First-principles data

[r2SCAN+rVV10] amorphous SiO2 with 4.1 OH per nm², etch step (*O)3Si(OH) + HCl(g) + H2O(g) → (*O)3SiCl + H2O(g) + H2O(g) (HCl replacing OH, with H2O as the proton's relay), at a site where one Si atom starts bonded to O at 1.59, O at 1.61, O at 1.64, O at 1.65 Å, 1.45 nm² cell (remark: this method missed its lab check on barriers; a higher saddle may lie on the way; one patch of a glass that a learned potential made; one site of one small amorphous model; the saddle covers only a later part of the step; the surface is metastable, as it has a lower form): activation barrier (from the adsorbed state) = 1.11 eV, transition-state energy (relative to the separated reactants) = -0.09 eV, overall barrier (largest rise from any state to a later one, desorption included) = 1.70 eV